{"formula": "hydroxylated monoclinic ZrO2(-111) with 4.5 bridging OH nm⁻²", "case": "reaction O-H* + HfCl4 → O-HfCl3* + HCl at a full inhibitor layer of aniline (bound by aniline + OH* → C6H6N* + H2O; 2.3 per nm²), less one molecule per cell,, A = 1.33 nm² per cell", "xc": "rev-vdW-DF2//r2SCAN+rVV10", "remark": "not checked against measurements; from a constrained structure, not a true saddle; the true top may be higher", "transition-state energy (relative to the separated reactants) [eV]": -1.62, "activation barrier (from the adsorbed state) [eV]": 0.82, "shift of the transition-state energy by the inhibitor (inhibited less uninhibited surface, each at its best site) [eV]": 0.34}
{"formula": "CH2C(CH2)CH2O adsorbed on Ru(10-11)", "xc": "rev-vdW-DF2", "net Bader charge on the adsorbate [e]": -0.89, "work function change on adsorption (one adsorbate per 0.93 nm²) [eV]": -0.89, "highest harmonic wavenumber of the adsorbate [cm-1]": 3047}
{"formula": "amorphous phase of InGaZnO4 (3 K/ps quench)", "case": "O atom (bonded to 1 In and 2 Ga; to 2 Ga and 1 Zn without the defect; 3.61 Å from the defect) at an O vacancy holding two H (charge +2; as one H on metal and a hydroxyl; the missing O was bonded to 1 In, 1 Ga and 2 Zn; nearest metals Ga at 1.9 Å, Zn at 2.1 Å, Zn at 2.5 Å, In at 2.6 Å and Ga at 3.5 Å)", "xc": "DFT-r2SCAN", "remark": "not checked against measurements; a learned potential made the glass; includes a lasting rearrangement of the glass; without the cell's charged background, about 0.2 eV higher per unit of positive charge; with the core hole its sign may differ", "initial-state O 1s binding-energy shift (relative to its element's mean in the defect-free film) [eV]": -0.55, "initial-state O 1s binding-energy shift (relative to the same atom without the defect) [eV]": -0.24}
{"formula": "polar orthorhombic (Pca21) ZrO2 with Ba on 3.12% of the cation sites and compensating vacancies on 1.56% of the O sites", "case": "(001) film, +1% biaxial strain, one Zr31BaO63 SQS, lowest-barrier unconstrained switching path found, 32 f.u.", "xc": "HSE06 on r2SCAN+rVV10 geometries", "calculated band gap (at the transition state) [eV]": 5.14}
{"formula": "Si(100)-(2×1), with one OH and one H on each dimer, and every OH on the same side of the row", "case": "surface Si atom (bonded to H and 2 Si, and to F of the adsorbate; 1.5 Å below the adsorbate-free surface's top heavy atom) beside reacted SF6 (split into F4S (with no bond to the surface) and 2 × F (on Si)), coverage 0.85 per nm²", "xc": "r2SCAN+rVV10", "remark": "other products may be lower", "bond length Si-H [Å]": 1.49, "bond length Si-Si [Å]": 2.35, "bond length Si-F (to the adsorbate) [Å]": 1.61}
{"formula": "rutile F2Mg", "sg": "P42/mnm", "case": "Ge-for-Mg substitution (GeMg), each chemical potential set to the energy per atom of the pure element", "xc": "r2SCAN with HSE06 band edges", "remark": "not checked against measurements", "formation energy with Fermi level in mid gap [eV]": 6.24, "most stable charge with Fermi level in mid gap [e]": 0.00}
{"formula": "a vacancy of N at the 180° domain wall on (10-10) in wurtzite AlN", "case": "the zigzag inversion boundary IDB*, at -2% biaxial strain across the polar axis, charge +1, one defect per 92 Å² of wall", "xc": "LDA on r2SCAN+rVV10 geometries", "remark": "not checked against measurements; uncorrected for its images' field, which can attract the wall", "binding energy to the wall (positive if they attract) [eV]": 0.255, "size of its energy difference between the two domains [eV]": 0.000}
{"formula": "CHF3 adsorbed on fluorinated α-Al2O3(0001), with 15.3 bridging F per nm²", "case": "coverage 0.73 per nm², intact", "xc": "r2SCAN+rVV10", "remark": "not checked against measurements", "adsorption energy (negative if bound) [eV]": -0.21}
{"formula": "solid Ga(C3H9As)I3 (C3H9As has SMILES C[As](C)C)", "case": "molecular crystal, space group P-1", "xc": "rev-vdW-DF2", "remark": "this method missed its lab check on differences between like compounds", "change in zero-point energy on sublimation [kJ/mol]": -1.9}
{"formula": "amorphous HfO2 film surface with an areal OH density of 6.7/nm²", "case": "reaction O-H* + Hf(MeCp)2Me2 → O-Hf(MeCp)2Me* + CH4 (Hf(MeCp)2Me2 = dimethylbis(methylcyclopentadienyl)hafnium) at a full inhibitor layer of aniline (bound by aniline + OH* → C6H6N* + H2O; 4.2 per nm²), 1.19 nm² slab cell, gas phase at 10 Pa", "xc": "transition-state theory on r2SCAN+rVV10", "remark": "not checked against measurements; crowded by its periodic images; from a constrained structure, not a true saddle; one patch of a glass that a learned potential made; the final products' energy is unknown; with estimated vibrations", "log10 of the net rate per site in s⁻¹, ignoring competing reactions (150 °C)": -55.7, "log10 of the net rate per site in s⁻¹, ignoring competing reactions (250 °C)": -45.7, "log10 of the net rate per site in s⁻¹, ignoring competing reactions (350 °C)": -38.8}
{"formula": "layer of Br adatoms on Si-terminated ZrSi2(021) (lattice parameters c < a < b)", "case": "in-plane cell area 0.92 nm²", "xc": "harmonic free energies on r2SCAN+rVV10//rev-vdW-DF2", "remark": "not checked against measurements; rough, and ignores reactions; a lower bound, as no denser layer was counted", "equilibrium coverage (200 °C, under 10 Pa of Br2) [per nm²]": 9.8, "equilibrium coverage (300 °C, under 10 Pa of Br2) [per nm²]": 9.8, "equilibrium coverage (400 °C, under 10 Pa of Br2) [per nm²]": 9.8}
{"formula": "α-cristobalite SiO2(101) with 4.9 F per nm²", "case": "ligand transfer F* + SiHCl(CH3)2 → Cl* + SiHF(CH3)2, which hands Cl to a top Si atom (originally bonded to 3 O and 1 F), 1.63 nm² cell", "xc": "r2SCAN+rVV10", "remark": "not checked against measurements", "adsorption energy before reaction (negative if bound) [eV]": -0.41, "reaction energy (from the separated reactants to the separated products) [eV]": 0.14, "reaction energy (from the separated reactants to the adsorbed products, before desorption) [eV]": -0.15, "desorption energy of the gaseous product [eV]": 0.29}
{"formula": "a-GaZnO (Ga:Zn = 1:5)", "case": "O atom (bonded to 1 Ga and 2 Zn; 3.43 Å from the defect) at interstitial H (charge -1; as a hydroxyl; nearest metals Zn at 2.2 Å, Ga at 2.3 Å, Zn at 2.5 Å, Zn at 2.6 Å and Zn at 2.7 Å)", "xc": "DFT-r2SCAN", "remark": "not checked against measurements; a learned potential made the glass; metals trap two of the electrons, and in HSE06 such forms are almost never as stable as charge +1; includes a lasting rearrangement of the glass; without the cell's charged background, about 0.2 eV higher per unit of positive charge; with the core hole its sign may differ", "initial-state O 1s binding-energy shift (relative to its element's mean in the defect-free film) [eV]": -0.35, "initial-state O 1s binding-energy shift (relative to the same atom without the defect) [eV]": 0.14}
{"formula": "freestanding (111)-oriented monoclinic Hf0.5Zr0.5O2 (P21/c) thin film with a thickness of 5 cation layers", "case": "Hf/Zr in alternate layers, double-sided adsorption, 3 H2O per side, cell area 49 Å²", "xc": "PBEsol on r2SCAN+rVV10 geometries", "remark": "the same calculation in r2SCAN+rVV10 missed its lab check", "surface energy (mean of both faces, relative to the crystal and free H2O at 0 K) [J/m2]": -0.03, "energy change from the bare film (per H2O taken up, negative if favorable) [eV]": -1.390}
{"formula": "F–Ti pair (neutral atoms, isolated)", "case": "ΔE = E_pair − ΣE_atom, lowest electronic state identified", "xc": "scalar-relativistic MP2", "remark": "not checked against measurements", "interaction energy (1.5 Å apart) [eV]": -4.295}
{"formula": "Al3N4Y", "sg": "Cm", "case": "As-for-Al substitution (AsAl), ordered compound, not a random alloy, Wyckoff site 2a, 4 × N at d_avg = 1.96 Å, Δμi = 0 for every element i (relative to the pure element)", "xc": "DFT-HSE06", "remark": "not checked against measurements", "formation energy with Fermi level at valence band top (charge -4) [eV]": 17.19}
{"formula": "clean W(110) surface", "case": "surface W atom (bonded to H and 10 W, and to C of the adsorbate; level with the adsorbate-free surface's top heavy atom) beside reacted SiH(NMe2)3 (split into C6H18N3Si (on W) and H (on W)), at a coverage of 0.88/nm²", "xc": "r2SCAN ΔSCF on r2SCAN+rVV10 geometries", "remark": "its lab check passed, but had no case like this; other products may be lower", "core-level W 4f7/2 binding energy (from the Fermi level, calibrated to one measured line) [eV]": 31.34, "core-level W 4f7/2 binding-energy shift (relative to the substrate's own line) [eV]": -0.05, "initial-state part of the W 4f7/2 shift (relative to the substrate's own line) [eV]": 0.05, "final-state (screening) part of the W 4f7/2 shift (relative to the substrate's own line) [eV]": -0.10}
{"formula": "H-containing amorphous SiBCN (8 at.% H, simulated as Si28B24N54C8H10)", "case": "one H2O molecule", "xc": "transition-state theory on r2SCAN on r2SCAN+rVV10 geometries", "remark": "not checked against measurements; the glass is a bond-switching model; for the intact gas, which may also react with the glass; may be too low, as a cell with no path isn't counted; uncertain by an order of magnitude or more; a real film may be far more permeable; in some cells what the saddle joins is unconfirmed, or the barrier is only a lower bound for its path, or a lower path may be missing, or the gas only turns or shifts at the saddle", "log10 of the permeability in mol/(m s Pa) (dilute gas, 200 °C, median over 4 cells)": -21.5, "log10 of the permeability in mol/(m s Pa) (dilute gas, 400 °C, median over 4 cells)": -19.8}
{"formula": "Σ75 (7-51)[11-2] symmetric tilt grain boundary in fcc Ir", "xc": "DFT-r2SCAN", "remark": "this method missed its lab check", "grain boundary energy [J/m²]": 1.757, "excess volume per area [Å]": 0.35}
{"formula": "gaseous Zn(Me-amd)⁻", "case": "singlet, rearranged, anion of: (N,N'-dimethylacetamidinato)zinc", "xc": "ωB97X-D3(BJ)", "zero-point energy [eV]": 3.536}
{"formula": "gas-phase EI fragmentation pathway HfFCl + e⁻ → HfF + Cl⁺ + 2e⁻", "xc": "CCSD(T)//ωB97X-D3(BJ)", "remark": "not checked against measurements; spin-contaminated", "thermochemical threshold energy at 0 K [eV]": 17.87}
{"formula": "gaseous MoCl4(PMe3)", "case": "name: tetrachloro(trimethylphosphine)molybdenum", "xc": "ωB97M-V//ωB97X-D3(BJ)", "remark": "the singlet is spin-contaminated, so the true gap is probably about twice this", "electronic energy of the singlet relative to the triplet [eV]": 0.33}
{"formula": "amorphous In-Ga-Zn oxide (In:Ga:Zn = 1:1:2)", "case": "Zn atom (bonded to 4 O; 3.75 Å from the defect) at interstitial H (charge -1; as a hydroxyl; nearest metals Zn at 2.5 Å, Zn at 2.6 Å, Ga at 2.9 Å, In at 3.4 Å and Ga at 3.5 Å)", "xc": "DFT-r2SCAN", "remark": "not checked against measurements; a learned potential made the glass; metals trap two of the electrons, and in HSE06 such forms are almost never as stable as charge +1; without the cell's charged background, about 0.2 eV higher per unit of positive charge; with the core hole its sign may differ", "initial-state Zn 1s binding-energy shift (relative to its element's mean in the defect-free film) [eV]": -0.16, "initial-state Zn 1s binding-energy shift (relative to the same atom without the defect) [eV]": -0.04}
{"formula": "PtPb3Bi", "sg": "P42/mnm", "case": "r2SCAN structure", "xc": "DFT-r2SCAN", "remark": "without dispersion, so weakly bound layers or chains may lie too far apart", "mean Fermi velocity [×10⁵ m/s]": 6.71}